PBE run on ordered Cd₀.₂Hg₀.₂Zn₀.₆S in R3m finished: me* = 0.13 m_0
PET-OMat-S (machine-learned potential) run on ordered Hf₀.₅Ti₀.₅S₂ in P2/m (remark: doubtful: it includes the strain energy of another functional's geometry) finished: E_form = -1.4 eV atom⁻¹
PBEsol run on Ga₂NP(11-20) surface in R3m, 3.5 Å thick layer finished: ⟨dNN⟩ = 1.961 Å, slab thickness d between the centres of the outermost atoms = 2.666 Å, minimum distance between any two atoms = 1.846 Å
PET-MAD-S 1.6 (machine-learned potential) run on Si3C2Ge in I-4m2, (100) surface, 8.1 Å film finished: surface energy σ = 1.5 J m⁻²
HSE06 run on CuPt-type In₀.₅Ga₀.₅As(11-20) surface, 8.3 Å thick layer finished: calculated electronic band gap = 1.7 eV; vs experiment: In0.5Ga0.5As (alloy, F-43m): band gap = 0.72 eV (polycrystal, 300 K, direct, n = 5e16 to 2.5e18 cm-3, photoconductivity)
revPBE+D3(BJ) run on theta-Al₂O₃(100) surface, 5.7 Å thick layer finished: calculated min. direct gap = 4.414 eV; vs experiment: bulk Al2O3 (α, R-3c): band gap = 8.8 eV (300 K)
HSE06@PBE run on wurtzite BeO(10-10) surface, 7.0 Å thick layer finished: calculated electronic band gap = 7.3 eV; vs experiment: bulk BeO (P63mc): band gap = 10.6 eV
HSE06 run on ordered ZnSe₀.₅S₀.₅ in Pmn2₁ finished: calculated electronic band gap = 2.8 eV
PBEsol run on FeBC(10-10) surface in P6₃mc, 4.7 Å thick layer (remark: doubtful: it includes the strain energy of another functional's geometry) finished: surface energy σ = 2.4 J m⁻²
PBEsol run on Rb2Pt3S4 in Fmmm, Ba substituting for Rb, 1 in 8 finished: a = 6.376 Å, unit cell dimension b = 10.77 Å, c = 12.76 Å, average distance from the impurity site to the 18 nearest atoms = 3.740 Å, volume change per atom = -1.337 %
PBEsol run on Ni₄Fe₃ in R-3m, Ga_Fe (site 2 of 2), 16.7% Ga doping finished: a = 2.498 Å, c = 42.33 Å, average distance from the impurity site to the 12 nearest atoms = 2.491 Å, volume change per atom = 1.681 %
PBE0@PBE run on MoSeTe in P-3m1, 2D sheet, layer number N = 1 (remark: doubtful) finished: E_vac − E_CBM = 3.5 eV
PBEsol run on Co₉WTa₂(0001) surface in R-3m, 12.3 Å thick layer finished: E_vac − EF = 5.0 eV
r2SCAN run on A-La₂O₃(11-20) surface, 7.8 Å thick layer finished: ionization potential = 4.1 eV
revPBE run on Hf3TiN2 in Amm2, (010) surface, 15.0 Å film finished: mean density of states in a window of roughly ±0.2 eV centred on EF = 0.692 states/eV per atom
PBEsol run on CsHClF in Ima2 finished: volume = 24 Å3/atom
PBE run on TiWO₄(100) surface in Imm2, 4.0 Å thick layer finished: ionization potential = 4.5 eV
PBEsol run on hexagonal WSi₂(11-20) surface in P6₂22, 3.1 Å thick layer finished: E_vac − EF = 4.7 eV; vs experiment: WSi2 (I4/mmm): work function = 4.7 eV (approximate mid-value of reported values)
PBE run on NiPdSi(10-10) surface in P-62m, 15.9 Å thick layer finished: surface energy σ = 1.7 J m⁻²
PBE run on MnZnF4 in Cmmm finished: largest single-site spin moment (m_max) = 4.472 μ_B
RPBE run on ordered Mg₀.₇₅Zn₀.₂₅S(110) surface in P4/mmm, 5.1 Å thick layer (remark: doubtful: it includes the strain energy of another functional's geometry) finished: surface energy σ = 0.2 J m⁻²
PBEsol run on ScZnAlO4 in R3m, (11-20) surface, 8.1 Å film finished: calculated min. direct gap = 2.497 eV
PBE run on α-quartz GeO₂ in P3₁21 finished: E_form = -1.6 eV atom⁻¹; vs experiment: formation enthalpy = -557.82 kJ/mol (hexagonal, 298 K)
PBE+D3(BJ) run on W3MoS8 in P-6m2, Ta substituting for W (site 1 of 2), 11.1% Ta (remark: doubtful) finished: net spin magnetisation per cell = 0.230 μ_B, largest single-site spin moment (m_max) = 0.048 μ_B
PBEsol run on PtTe(10-11) surface in R-3m, 10.1 Å thick layer finished: surface energy σ = 0.9 J m⁻²
PBEsol run on AlB5As6 in Pm finished: volume = 15 Å3/atom
PBE+D3 run on ordered Sn₀.₅Ge₀.₅O₂(100) surface in Cmmm, 6.5 Å thick layer finished: ionization potential = 8.1 eV
PBEsol run on ordered Mg₀.₅Zn₀.₅Se in R3m, neutral Znᵢ, periodic cell with 28 atoms finished: greatest distance moved by any host atom = 0.277 Å
PBE+D3(BJ) run on Pt₃Zr₂S₃Se₇ in P3m1, neutral V_Pt (site 1 of 3), periodic cell with 45 atoms finished: mean density of states in a window of roughly ±0.4 eV centred on EF = 0.349 states/eV per atom
rev-vdW-DF2 run on AuBr in P4₂/ncm, 2D sheet, layer number N = 1 finished: me* = 1.43 m_0
PBEsol run on W2Nb2AsP3 in Fmm2, neutral W vacancy, 24-atom cell finished: average outward relaxation of the first-neighbor shell around the defect = -0.040 Å, greatest distance moved by any host atom = 0.173 Å
PBEsol run on Zr2CN in P4/mmm finished: mean density of states in a window of roughly ±0.4 eV centred on EF = 0.255 states/eV per atom, G_Hill = 180.4 GPa, aggregate Young's modulus Y (VRH) = 437.7 GPa, alloy formation enthalpy from the Fm-3m parent compounds ZrN and ZrC = -44.72 meV atom⁻¹